Simulation summary

Calculations on F6MgSn in Fm-3m, no. 225 with r2SCAN+rVV10 yield a mass density of 3.52 g/cm³, a decomposition energy ΔE_d (compound minus competing phases) of 25 meV per atom and an atomization energy per atom of 4.51 eV per atom.